First-principles data

| compound | symmetry | system | method | remark | result |
|---|---|---|---|---|---|
| Li2AgIn | F-43m, cubic | (110)-oriented surface, 4.6 Å thick | r2SCAN | - | density of states within about 0.2 eV of the Fermi level 0.442 states/eV per atom |
| CaEu | P-6m2, hexagonal | (11-20)-oriented surface, 5.8 Å thick | PBE | doubtful | density of states within about 0.2 eV of the Fermi level 1.427 states/eV per atom; spin polarisation near the Fermi level 32.33 % |
| TiMoGeSi3 | C2, monoclinic | (100)-oriented surface, 8.3 Å thick | PBE | - | density of states within about 0.2 eV of the Fermi level 0.569 states/eV per atom |
| rock salt tantalum monocarbide | Fm-3m, cubic | - | PBEsol | - | density of states within about 0.2 eV of the Fermi level 0.314 states/eV per atom; mean Fermi velocity 9.564 10⁵ m/s |